{"formula": "gas-phase oxidative addition Rh(hfac)(CO)₂ + CH₃OH -> RhH(CH₃O)(hfac)(CO)₂ (hfac = hexafluoroacetylacetonate)", "case": "hfac: hexafluoroacetylacetonate", "xc": "ωB97X-D3(BJ)", "remark": "a species has a lower, rearranged form", "interatomic distance of the former O–H bond in the product [Å]": 2.54, "Mayer bond index for the cleaved O-H bond in the product": 0.00, "distance between the newly bonded Rh and O atoms in the product [Å]": 1.96, "Mayer bond index for the Rh-O bond formed in the product": 0.78, "distance between the newly bonded Rh and H atoms in the product [Å]": 1.53, "Mayer bond index for the Rh-H bond formed in the product": 0.91}
{"formula": "Mo", "sg": "Im-3m", "case": "Cl-N pair (Cl on Mo's site and interstitial N), 108-site supercell", "xc": "RPBE on rescaled r²SCAN geometries", "remark": "not checked against measurements; the interaction reaches far, so further shells and periodic images may matter", "E_bind for the most energetically favourable geometry found (positive if bound) [eV]": 1.101}
{"formula": "sapphire (Al₂O₃)", "case": "Ag interstitial (Agᵢ), charge 0, spin 1/2, about C3 symmetry, nucleus: Ag with 2 Al at 2.17 to 2.41 Å and 6 O at 2.22 to 2.27 Å, part of the defect, 2.17 Å from the atom with the most spin", "xc": "PBEsol on HSE06 geometries", "remark": "transition-metal guests' couplings missed their lab check; this charge is never the stable one", "anisotropic ¹⁰⁷Ag hyperfine constant b (A∥ = a + 2b) [MHz]": -14.7}
{"formula": "Si", "case": "defect pair of the Ni interstitial and substitutional S (Niᵢ–S_Si), charge +1, spin 1/2, about C1 symmetry, nucleus: Ni with 1 S at 2.22 Å and 5 Si at 2.28 to 2.57 Å, part of the defect and with the most spin", "xc": "PBEsol on HSE06 geometries", "remark": "transition-metal guests' couplings missed their lab check; much of the isotropic part may be the PAW potential's error; the orbital term is left out, and may be large", "isotropic ⁶¹Ni hyperfine interaction [MHz]": -127}